DFT results

Calculations on a Ru atom (bonded to 10 C) of intact adsorbed Ru(EtCp)2 on hydroxyl-covered monoclinic ZrO2(-111) with a bridging OH density of 4.5 × 10¹⁴ cm⁻² (at a coverage of 0.75/nm²) with r2SCAN+rVV10 yield a shortest bond length Ru-C of 2.16 Å, a longest bond length Ru-C of 2.19 Å and a height above the adsorbate-free surface's top heavy atom of 3.3 Å.